At the r2SCAN on r2SCAN+rVV10 geometries level, intact adsorbed GeCl4 on Ru(0001) slab with an ordered (2×2) overlayer of O adatoms in threefold hcp positions (¼ monolayer) (coverage 0.99 per nm²) (remark: at best metastable, as a reacted form is lower) shows a work function with the adsorbate of 4.88 eV.